## Na2In4I3Cl3 (C2, no. 5)
HSE06 results
remark: doubtful: it includes the strain energy of another functional's geometry
energy of mixing from NaIn2I3 and NaIn2Cl3 in the Immm structure: -2.973 meV/atom

## NaIn2I2Cl (C2/c, no. 15)
r²SCAN results
remark: doubtful: the cell and its end members may not have kept one structure
energy of mixing from NaIn2I3 and NaIn2Cl3 in the Immm structure: -18.31 meV/atom

## Na2In4ICl5 (C2/m)
GGA-PBEsol results
remark: doubtful: the cell and its end members may not have kept one structure
energy of mixing from NaIn2I3 and NaIn2Cl3 in the Immm structure: 3.056 meV/atom